compound	space group	system	functional	remark	result
InGaZnO4	P2/m	N on O's site next to Si on Ga's site, Ga and Zn ordered in rows, charge +1, C1 symmetry, local vibrational mode: the highest of 4, mainly a stretch of O-Si	RPBE at r²SCAN's lattice	its lab check passed, but had no case like this	harmonic wavenumber 860 cm-1
a-InGaZnO (In:Ga:Zn = 1:4:1)	-	O vacancy (charge +1; the missing O was bonded to 1 In and 2 Ga; nearest metals Ga at 1.5 Å, Ga at 1.8 Å, In at 2.2 Å, Ga at 3.4 Å and In at 3.4 Å)	LAK on r²SCAN geometries	not checked against measurements; a learned potential made the glass; this form is never the stable one in HSE06	In, Ga and H hyperfine-induced ESR width (SD of the full spectrum about its centre) 48.0 mT; residual In, Ga and H hyperfine-induced ESR width without the dominant nucleus (SD of the full spectrum about its centre) 31.5 mT; normalized participation ratio of the spin density (~170-atom cell) 0.048
N_O in amorphous In-Zn oxide (In:Zn = 1:3)	-	at an O site originally bonded to Zn at 1.93 Å, Zn at 2.02 Å, Zn at 2.03 Å, In at 2.11 Å	HSE	a learned potential made the glass; not checked against measurements, and a related check on crystals missed; a single hole may be bound too weakly; one site in one model	(0/+) level's depth below the conduction band minimum 0.60 eV; (−/0) level's depth below the conduction band minimum 0.74 eV; (0/+) level relative to the valence band maximum 1.47 eV; (−/0) level relative to the valence band maximum 1.33 eV
reaction Me-amd* + O* → CH3NC(CH2)NCH3* + OH* on Ru(10-11)	-	Me-amd: N,N'-dimethylacetamidinate	RPBE//rev-vdW-DF2	the barrier may be too low, as DFT didn't follow the whole path	activation energy relative to the separately adsorbed reactants 1.45 eV
Ga-Zn-O in the amorphous phase (Ga:Zn at. ratio 1:5)	-	O atom (bonded to 4 Zn; 3.09 Å from the defect) at interstitial H (charge -1; as H on metal; nearest metals Zn at 1.6 Å, Zn at 1.7 Å, Zn at 2.2 Å, Zn at 2.8 Å and Zn at 3.2 Å)	LAK on r²SCAN geometries	such values missed their lab check; a learned potential made the glass; usually not the lowest form at this charge; includes a lasting rearrangement of the glass; the sign means little, as η is near 1	¹⁷O quadrupolar coupling constant C_Q 2.48 MHz
SiH3(NMe2) adsorbed on bare β-Ga2O3(010)	-	coverage 0.73 per nm², reacted: split into SiC2H8N (on Ga and O) and H (on Ga), 1 Si-H bond opened	HSE06-D3//r²SCAN+rVV10	not checked against measurements; the surface is metastable, as it has a lower form; other products may be lower	ΔE_ads, reactive, from the gas phase (exothermic < 0) -3.78 eV
the gas-phase reaction HN(CH3)2 + Si(OH)(OSiH3)3 → H2O + Si(OSiH3)3(N(CH3)2)	-	second reactant: a molecular model of a lone silanol; surface modeled: silica	transition-state theory with Eckart tunneling on r²SCAN-D4//ωB97X-D3(BJ)	not checked against measurements	log10 of the high-pressure-limit rate constant (cm³ molecule⁻¹ s⁻¹) at 100 °C -30.7; log10 of the high-pressure-limit rate constant (cm³ molecule⁻¹ s⁻¹) at 200 °C -27.8; log10 of the high-pressure-limit rate constant (cm³ molecule⁻¹ s⁻¹) at 300 °C -25.9; log10 of the high-pressure-limit rate constant (cm³ molecule⁻¹ s⁻¹) at 400 °C -24.5
a-InGaZnO (In:Ga:Zn = 1:3:6)	-	Zn atom (neighbours O at 1.85, 1.86 and 1.98 Å; nearest metal Zn at 2.73 Å; 2.29 Å from the defect) at an O vacancy (charge +1; the missing O was bonded to 1 Ga and 2 Zn; nearest metals Zn at 1.7 Å, Ga at 1.7 Å, Zn at 2.3 Å, Zn at 2.6 Å and Ga at 3.3 Å)	r²SCAN	not checked against measurements; a learned potential made the glass; the isotropic part lacks core polarization; this form is never the stable one in HSE06	isotropic ⁶⁷Zn hyperfine coupling constant -7.4 MHz; principal ⁶⁷Zn hyperfine coupling constant of smallest magnitude -6.5 MHz; intermediate-magnitude principal component of the zinc-67 hyperfine interaction -6.9 MHz; ⁶⁷Zn HFC tensor principal value of greatest magnitude -8.7 MHz
Heusler AlNi2Zr	-	-	r²SCAN	not checked against measurements; the lattice has imaginary phonons at 295 K in one or more functionals	ballistic-limit conductance per cross-sectional area, current crossing the (001) plane 0.701 ×10¹⁵ S/m²; ballistic-limit conductance per cross-sectional area, current crossing the (110) plane 0.783 ×10¹⁵ S/m²; ballistic-limit conductance per cross-sectional area, current crossing the (111) plane 0.848 ×10¹⁵ S/m²; orientation-averaged ballistic conductance per unit area 0.789 ×10¹⁵ S/m²
near-interface N-Si2 dangling bond in the Si2N2O/Si(001) system	-	4.7 Å into the amorphous Si2N2O from interface 2	HISS	one site in one model; shallow levels aren't counted	Fermi-level-independent charge state within the band gap of Si -1 e
vitreous SiO2	-	reaction Si-O + H2S → Si-SH + H-O of one molecule with one Si-O bond, at one 1.64 Å bond picked for a low product, with the attacked Si bonded to 4 O, and the leaving O to 2 Si at an angle of 128° to the bond	PBE0-D3(BJ) on r²SCAN+rVV10 geometries	barely checked against measurements; a learned potential made the glass; probably about 0.2 eV too low, to judge by coupled cluster on molecules	energy of the activated complex relative to the free gas and the bare glass 1.04 eV; activation energy relative to the molecule's lowest-energy state next to the bond 1.45 eV
pristine MgO(100) surface	-	reaction Mg* + GeCl4(g) → [1 Ge in Mg's place, with 2 Cl adsorbed]* + MgCl2(g) at a top Mg atom (originally bonded to 5 O), 1.41 nm² cell	ωB97M-V//r²SCAN+rVV10	not checked against measurements	ΔE_rxn of the conversion 0.44 eV
dissociation of gaseous Mo(OH)2⁻ into Mo(OH) and OH⁻	-	-	ωB97M-V//ωB97X-D3(BJ)	not checked against measurements	dissociation energy at 0 K 3.40 eV
layered hexagonal (held flat) AlN with Zn on 8.33% of the cation sites and Si on 8.33% of the cation sites	-	clamped to the wurtzite phase's (0001) plane at -2% biaxial strain, one quasi-random Al40Zn4Si4N48 cell	r²SCAN+rVV10	-	Bader charge of Al (average) 2.52 e; Bader charge of Zn (average) 1.10 e; Bader charge of Si (average) 3.18 e; Bader charge of N (average) -2.46 e
Cu(110) at zero adsorbate coverage	-	etch step Cl2(g) → 2 Cl (each on 2 Cu) (Cl2 breaking its Cl-Cl bond), 1.08 nm² cell	r²SCAN+rVV10	not checked against measurements; no saddle was found	activation barrier from the start of the path 0.00 eV
gas-phase reaction SbH2(NiPr2) → SbH2(NHiPr) + propene	-	-	transition-state theory on CCSD(T)//PBE0-D3(BJ)	not checked against measurements	log10 k∞ (s⁻¹) at 200 °C -15.8; log10 k∞ (s⁻¹) at 300 °C -10.7; log10 k∞ (s⁻¹) at 400 °C -7.2
a-HfO2 with a surface OH coverage of 6.7 per nm²	-	reaction O-H* + Ru(EtCp)2 → O-Ru(EtCp)* + EtCpH (Ru(EtCp)2 = bis(ethylcyclopentadienyl)ruthenium), 1.19 nm² cell	ωB97M-V//r²SCAN+rVV10	r2SCAN+rVV10 missed its lab check on barriers; one patch of a glass that a learned potential made	E_TS relative to the separated reactants 0.91 eV
Ag_4 cluster on the clean W-terminated WC(0001) surface	-	unreacted with the surface	RPBE	the same calculation in r2SCAN+rVV10 missed its lab check; a larger cell may hold a lower, longer shape	energy of the heaped or upright form less the flat-lying form 0.28 eV
breaking of the Si-N bond of the SiN_x model cluster Si(NHSiH3)(NH2)2-NH2 by the HF/H3O⁺ pair in water	-	3 further explicit waters, etchant at 1 mol/L, its parts already together, associative path	ωB97M-V/C-PCM//B3LYP-D4	this method missed its lab check; ωB97M-V's Si-N barriers are far below those from measured etch rates	free energy of activation ΔG_act (25 °C, max. rise from reactants or any prior minimum) 31.8 kJ/mol; log10 of the Eyring rate constant per bond (s⁻¹) at 25 °C and 1 M preassociated etchant 7.2
hydroxyl-terminated α-Al2O3(0001) at a bridging OH coverage of 15.3 nm⁻²	-	C atom (in C3H7Cl2Si; bonded to 2 H, C and Si) of the adsorbed product of the step O-H* + Si(nPr)Cl3 → O-Si(nPr)Cl2* + HCl, coverage 0.73 per nm²	PBEsol ΔSCF on r²SCAN+rVV10 geometries	not checked against measurements; the product may have lower forms	core-level C 1s binding-energy shift (relative to C bonded to 2 H, C and Si in gaseous Si(nPr)Cl3) -2.23 eV
AlZr	No. 63	0.2 at.% excess Al	PBEsol + dilute-defect thermodynamics	the same calculation in r2SCAN missed its lab check on diffusion in compounds; a lower path may exist	total effective activation energy along c for diffusion by vacancy pairs (divacancies) at 300 °C, formation plus migration 5.36 eV
gas-phase electron-impact dissociative ionization Ge(SH) + e⁻ → Ge⁺ + SH + 2e⁻	-	-	ωB97M-V//ωB97X-D3(BJ)	not checked against measurements	thermodynamic energy threshold E_thr at 0 K 10.96 eV
bare TiN(100)	-	bis(ethylcyclopentadienyl)ruthenium adsorbed on a full inhibitor layer of aniline (bound by aniline → C6H6N* + ½ H2; 4.5 per nm²), less one molecule per cell,, 1.78 nm² cell	rev-vdW-DF2//r²SCAN+rVV10	not checked against measurements; its electronic state is in doubt	adsorption energy for molecular (undissociated) adsorption, negative if favorable -0.75 eV
the aqueous reaction H2O + Si(OH)(OSiH3)3 → SiH3(OH) + Si(OH)2(OSiH3)2	-	undissociated molecules at 1 mol/L in pure water, no explicit solvent	ωB97M-V/C-PCM//B3LYP-D4	checked against only a few measurements	reaction free energy at 25 °C 4.2 kJ/mol